DFT results

According to MACE-MPA-0 (machine-learned potential), Mg3PtAu2 [P4/mmm] has a ΔEf of -0.68 eV per atom.

According to DFT-HSE06, LaYCu2In6 [Amm2, orthorhombic] has a ΔEf of -0.41 eV per atom.

According to BEEF-vdW, Al4NP2Sb [P-4m2, tetragonal] has a ΔEf of -0.42 eV per atom.

According to SCAN+rVV10, Cd2Ga2O5 [R3m, rhombohedral] (remark: doubtful: it includes the strain energy of another functional's geometry) has a ΔEf of -1.59 eV per atom.